Calculated properties

We ran DFT-r2SCAN on NaCl-type GaN with Si on 12.5% of cation sites, compensated by 4.17% cation-site vacancies (zero stress, one Ga40Si6N48 special quasirandom structure (SQS)) (remark: not checked against measurements) and found that its a is 4.187 Å.